DLPNO-CCSD(T)/CBS//B3LYP-D4 plus ωB97M-V/SMD solvation with no outer waters run on aqueous ligand-exchange step [TaO(OH)4(H2O)]⁻ + C3H6O3 = [Ta(C3H4O3)(OH)4]⁻ + 2 H2O, ligand, in any protonation state: L-lactate (remark: not checked against measurements, and ωB97M-V/SMD's mean absolute error on binding constants is 9.3 log units) finished: log K at 25 °C = 9.6
r2SCAN+rVV10 run on α-cristobalite SiO2(101) with 4.9 single silanols per nm², etch step (*NH)SiF(CH3)2 + HF(g) → *NH2 + SiF2(CH3)2(g) (HF breaking the last Si-N back bond), 1.63 nm² cell finished: bond length d_N–H in the product for the bond formed in the reaction = 1.01 Å
rev-vdW-DF2 run on HCO adsorbed on Mo(110) with a precoverage of 10.7 CO nm⁻², 1.12 nm² of surface per periodic cell (remark: this method missed its lab check on clean surfaces) finished: E_form (ref. CH4(g), H2O(g), H2(g)) = 1.16 eV, change in adsorption energy relative to the clean surface (positive = weaker binding) = 0.97 eV
rev-vdW-DF2 run on O3 on Ru(0001) with 1.3 hfac nm⁻² preadsorbed, 1.59 nm² cell, hfac: hexafluoroacetylacetonate (remark: this method missed its lab check on clean surfaces; an adsorbed state may be short-lived; only a state on top of the layer, and a chemisorbed one may have been missed; it may split as it lands) finished: adsorption energy E_ads (negative = bound) = -0.22 eV
r2SCAN+rVV10 run on unpassivated clean GaSb(110) surface, neutral Si atom on Ga's site, cell cross-section 1.58 nm² parallel to the surface (remark: this method missed its lab check) finished: ΔE_seg(L6→L1, the top layer), negative for favourable segregation = -0.71 eV, E_seg(6→2), negative = favourable = -0.33 eV, E_seg (layer 6 → layer 3), negative if favorable = -0.25 eV, ΔE(6→4), negative when favorable = -0.14 eV
DFT-r2SCAN run on a-GaZnO (Ga:Zn = 1:1), Ga atom (with a share of the trapped electrons; neighbours O at 1.86 and 1.94 Å; H at 1.59 Å; nearest metal Zn at 2.39 Å; 1.39 Å from the defect) at an O vacancy with one H 2.4 Å away (charge -1; as H on metal; the missing O was bonded to 1 Ga and 2 Zn; the metals nearest to the vacant site are Ga at 1.4 Å, Zn at 1.6 Å, Zn at 1.7 Å, Ga at 3.3 Å and Ga at 3.4 Å) (remark: such values missed their lab check; a learned potential made the glass; metals trap two of the electrons) finished: ⁷¹Ga C_Q = 20.4 MHz, quadrupolar asymmetry = 0.67
rev-vdW-DF2 run on clean Cu(111), band of the antisymmetric N-C stretch of CH3 bonded to N (mixed with the rock of CH3 bonded to N; the lower in wavenumber of 2 such; one mode per cell) at the reacting site after the step SiMe3(NMe2) → SiMe3* + NMe2*, cell covering 0.9 square nanometres (remark: the product may have lower forms) finished: bond length averaged over the stretching bonds = 1.469 Å
CCSD(T)//ωB97X-D3(BJ) run on gas-phase dissociative electron attachment e⁻ + InCl3(OMe2) → InCl3⁻ + Me2O (remark: not checked against measurements) finished: reaction threshold energy from thermochemistry at 0 K = -1.32 eV